r2SCAN on r2SCAN+rVV10 geometries predicts that an F atom (bonded to N; one of 3 alike) of intact adsorbed NF3 on monoclinic HfO2(001) after fluorination, with 7.6 F atoms/nm² in bridge sites (surface coverage 0.95 nm⁻²) (remark: one of several forms of this termination; the surface is metastable, as it has a lower form; at best metastable, as a reacted form is lower) has a Bader charge on F in the ground state of -0.27 e.

PBEsol predicts that the band of the N-C stretch of CH2 bonded to C and N (mixed with the N-C stretch of CH3 bonded to N; one mode per cell) at the reacting site before the step O-Hf(NEtMe)(OH)2* + H2O → O-Hf(OH)3* + HNEtMe (earlier: Hf(NEtMe)4 binds at O-H and loses NEtMe as HNEtMe, then H2O replaces the grafted group's NEtMe with OH, releasing HNEtMe (twice)) on SiO2(101) (α-cristobalite, 4.9 single silanols/nm²) (cell area 1.6 nm²) (remark: not checked against measurements; rough, from few k-points) has an IR intensity per cell summed over both in-plane directions of 46 km/mol.